* rhodium in Fm-3m, no. 225, cleavage along a (111) plane doped with Pb at Rh sites, 1 Pb per 4 primitive in-plane unit cells (planar density 4.0 × 10¹⁴ cm⁻²), electrically neutral cell, fracture plane between layers initially 2.19 Å apart: r2SCAN+rVV10 on r2SCAN geometries (remark: not checked against measurements; r2SCAN probably overstates the clean faces' magnetism) change in the work of rigid separation from the pure host value, per lead atom -1.55 eV, critical stress σ_c for rigid cleavage, estimated at the r²SCAN peak-stress opening 29.7 GPa, relative change in peak traction compared with the pure crystal, estimated at the r2SCAN peak opening -20.0 %